Compound, Case, Method, Remark, log10 of the forward rate constant in s⁻¹ at 200 °C, log10 of the forward rate constant in s⁻¹ at 300 °C, log10 of the forward rate constant in s⁻¹ at 400 °C
reaction (CH3)2NNH2* → N(CH3)2* + NH2* on Ir(111) precovered with 1.9 (Cp) per nm², cell cross-section 1.61 nm^2, harmonic transition-state theory on r²SCAN+rVV10//rev-vdW-DF2, "the same calculation in rev-vdW-DF2 missed its lab check on clean surfaces' barriers; the layer has a lower arrangement that the search missed; may be too fast, as any rise to the separated fragments isn't counted", 10.3, 10.7, 10.9